At the r²SCAN+U level, Cs8Fe8SnGe15O48 (P1) (remark: the magnetic order is undecided) shows a largest site-resolved magnetic moment of 3.81 Bohr magnetons, a μ_0M_s of 0.00 T and a FM stabilisation energy against the most favourable competing order of -3 meV per magnetic atom. According to r²SCAN+U, TiCrO<sub>3</sub> (#2) has a largest site-resolved magnetic moment of 2.46 Bohr magnetons, a μ_0M_s of 0.00 T and a FM stabilisation energy against the most favourable competing order of -8 meV per magnetic atom.